First-principles data

MoIr [P4/mmm], on the lattice of VIr by GGA-PBEsol → lowest optical phonon at the zone centre (negative if imaginary) 177.8 cm⁻¹
ordered Ba0.5Sr0.5Sn2As2 [P2/m], on the lattice of BaSrGe4As4 by r2SCAN+rVV10 → lowest optical phonon at the zone centre (negative if imaginary) 67.50 cm⁻¹